DFT results

HSE06 + SOC run on Ba₂SrTeO₆ (R-3, No. 148), hole transport finished: max. power factor/τ (T = 300 K) = 25 ×10¹⁰ W/(m K² s), max. power factor/τ (T = 600 K) = 32 ×10¹⁰ W/(m K² s), max. power factor/τ (T = 900 K) = 35 ×10¹⁰ W/(m K² s)
r2SCAN + SOC run on AgZn₂InS₄ (I-42m, No. 121), hole transport finished: max. power factor/τ (T = 300 K) = 18 ×10¹⁰ W/(m K² s), max. power factor/τ (T = 600 K) = 51 ×10¹⁰ W/(m K² s), max. power factor/τ (T = 900 K) = 72 ×10¹⁰ W/(m K² s)
HSE06 + SOC run on C₁₄H₈Ag₂N₈ (P-1, No. 2), CB electrons finished: max. power factor/τ (T = 300 K) = 5.5 ×10¹⁰ W/(m K² s), max. power factor/τ (T = 600 K) = 11 ×10¹⁰ W/(m K² s), max. power factor/τ (T = 900 K) = 13 ×10¹⁰ W/(m K² s)
HSE06 + SOC run on La₃CuSiSe₇ (P6₃, No. 173), CB electrons finished: max. power factor/τ (T = 300 K) = 6.1 ×10¹⁰ W/(m K² s), max. power factor/τ (T = 600 K) = 12 ×10¹⁰ W/(m K² s), max. power factor/τ (T = 900 K) = 16 ×10¹⁰ W/(m K² s)